bare Co(0001) surface, etch step HF(g) → F (on 3 Co) + H (on 3 Co) (HF breaking its H-F bond), in-plane supercell area: 0.84 nm2
functional: rev-vdW-DF2//r2SCAN+rVV10
remark: not checked against measurements
adsorption energy of the reactant in the initial state, negative when bound: -0.15 eV
ΔE from the separated reactants to the product: -0.87 eV

(2×1) Si0.5Ge0.5(100) with one fluorine atom chemisorbed on each atom of the surface dimers, etch step (*Si)2SiF2 + HF(g) → (*Si)SiF3 + *SiH (HF breaking the Si-Si back bond; once the site has reacted with 1 F2), attack on the 2.34 Å bond of Si, initial distances to F, F, Si and Si of 1.59, 1.59, 2.33 and 2.34 Å respectively, 1.22 nm² slab cell
functional: r2SCAN+rVV10
remark: not checked against measurements; one random arrangement of the alloy
energy of adsorption before reaction (negative = favourable): -0.54 eV
reaction energy ΔE_r (product relative to isolated reactants): -1.31 eV

Si(100)-(2×1):H with one H on each dimer atom, etch step (*Si)Si(OH)3 + H2O(g) → *SiH + Si(OH)4(g) (H2O breaking the last Si-Si back bond; once the site has reacted with 2 H2O), in-plane supercell area: 1.18 nm2
functional: RPBE//r2SCAN+rVV10
remark: not checked against measurements
adsorption energy of the reactant in the initial state, negative when bound: -0.16 eV
reaction energy from the separated reactants to the separated products: -1.63 eV
energy of reaction from the isolated reactants to the adsorbed products, without desorption: -1.28 eV
reaction energy of the product desorption step: -0.35 eV

bare (10-10)-oriented wurtzite ZnO substrate, reaction HfCl4 → HfCl3* + Cl* (dissociative adsorption), 1.34 nm² simulation cell
functional: r2SCAN+rVV10
remark: not checked against measurements
ΔE_ads before reaction (negative if bound): -4.05 eV
ΔE_rxn from the separated reactants to the product: -3.81 eV

α-cristobalite SiO2(101) surface with 4.9 single silanols/nm², etch step (*O)3SiBr + H2O(g) → (*O)2SiBr(OH) + *OH (H2O breaking the Si-O back bond), lateral cell size: 1.63 nm²
functional: rev-vdW-DF2//r2SCAN+rVV10
remark: not checked against measurements
energy of adsorption before reaction (negative = favourable): -0.59 eV
reaction energy ΔE_r (product relative to isolated reactants): 1.03 eV
product energy relative to the separated reactants at the best site found: -0.12 eV

amorphous HfO2 with 6.7 F per nm², etch step HF(g) → F (on 1 Hf) + H (on 1 O) (HF splitting its H-F bond, starting over Hf and O), 1.19 nm² cell
functional: ωB97M-V//r2SCAN+rVV10
remark: not checked against measurements; one patch of a glass that a learned potential made; the surface is metastable, as it has a lower form
adsorption energy of the reactant in the initial state, negative when bound: -0.54 eV
ΔE from the separated reactants to the product: -1.16 eV
E(lowest product found) − E(separated reactants) for the same dissociation (product bonding may differ from the equation): -1.19 eV

a-Si3N4 with 4.3 NH2/nm² and 4.3 NH/nm², etch step (*N)3Si(OH) + H2O(g) → (*N)2Si(OH)2 + *NH (H2O breaking the Si-N back bond, with a neighbouring group of the surface as the proton's relay), Si center, neighbors before reaction O (1.65 Å), N (1.74 Å), N (1.75 Å) and N (1.77 Å), scission of the 1.75 Å bond, 1.16 nm² cell
functional: HSE06-D3(BJ)//r2SCAN+rVV10
remark: not checked against measurements; one patch of a glass that a learned potential made; one site of one small amorphous model; the surface is metastable, as it has a lower form
energy of adsorption before reaction (negative = favourable): -0.56 eV
product energy relative to the separated reactants at the best site found: -0.68 eV

AlN(10-10) with NH2 and H coadsorbed on all surface Al and N sites, respectively (one per site), reaction N-AlMeCl* + NH2 → N-AlCl(CH2)* + NH3 (hydrogen abstraction by a radical; following N-H* + AlMe2Cl → N-AlMeCl* + CH4; the grafted Al is bonded to one N and one NH2 of the surface), computational cell spanning 0.93 nm^2
functional: rev-vdW-DF2//r2SCAN+rVV10
remark: not checked against measurements; no other adsorption site was searched
pre-reaction adsorption energy (negative = energetically favorable): -0.25 eV